DFT results

Q: What does r²SCAN+rVV10 give for the reaction Mg-O-H* + InMe3 → Mg-O-InMe2* + CH4 (next cycle's ligand exchange; following O-H* + MgCp2 → O-Mg(C5H5)* + CpH and then O-Mg(C5H5)* + H2O → O-Mg(OH)* + CpH; the grafted Mg is bonded to two O and one OH of the surface) on α-cristobalite SiO2(101) slab with 4.9 single Si–OH groups per square nanometer of surface (slab area 1.63 nm² per cell) (remark: the reference surface relaxed to a lower form; the starting fragment isn't quite the equation's)?
A: The highest occupied level of the slab (after the step, with any gaseous product gone, relative to vacuum) is -6.36 eV, the lowest unoccupied level of the slab (after the step, with any gaseous product gone, relative to vacuum) is -1.39 eV and the change in the cell's outward dipole (after the step, with any gaseous product gone, from the surface before the step) is -0.10 e Å.

Q: What does r²SCAN+rVV10 give for the etch step (*N)2SiF2 + HF(g) + H2O(g) → (*N)SiF3 + *NH + H2O(g) (HF breaking the Si-N back bond, with H2O as the proton's relay; once the site has reacted with 1 HF; the site also has a dative bond to *NH) on amorphous Si3N4 with NH2 and NH surface densities of 4.3 and 4.3 nm⁻² (at the Si that starts bonded to F at 1.64, F at 1.68, N at 1.86, N at 1.96 and N at 1.96 Å, whose 1.86 Å bond breaks, 1.16 nm² cell) (remark: includes the relief of any strain from the step before; its edge-sharing tetrahedra may be unusually reactive; one patch of a glass that a learned potential made; one site of one small amorphous model; other bonds change too; the surface is metastable, as it has a lower form)?
A: The highest occupied level of the slab (after the step, with any gaseous product gone, relative to vacuum) is -5.09 eV, the lowest unoccupied level of the slab (after the step, with any gaseous product gone, relative to vacuum) is -0.93 eV and the change in the cell's outward dipole (after the step, with any gaseous product gone, from the surface before the step) is 0.15 e Å.

Q: What does r²SCAN+rVV10 give for the etch step (*Ge)Si(OH)3 + HF(g) → *GeH + SiF(OH)3(g) (HF breaking the last Si-Ge back bond) on hydrogen-terminated germanium (111) with one Ge-H bond per top-layer atom (supercell cross-section 1.25 nm²) (remark: its k-points omit Γ, so the gap may be too wide)?
A: The highest occupied level of the slab (before the step, relative to vacuum) is -4.57 eV, the lowest unoccupied level of the slab (before the step, relative to vacuum) is -3.09 eV and the highest occupied level of the slab (after the step, with any gaseous product gone, relative to vacuum) is -4.69 eV.

Task: estimate the r²SCAN+rVV10 result for the etch step SF4(g) → F (on 1 Mg) + SF3 (on 2 Mg and 1 O), with the surface's Mg-O parted (SF4 breaking its S-F bond) on clean (100) facet of MgO (supercell cross-section 1.41 nm²).
Answer: highest occupied level of the slab (before the step, relative to vacuum) -5.46 eV, lowest unoccupied level of the slab (before the step, relative to vacuum) -1.39 eV and change in the cell's outward dipole (with the products adsorbed, from the surface before the step) -0.75 e Å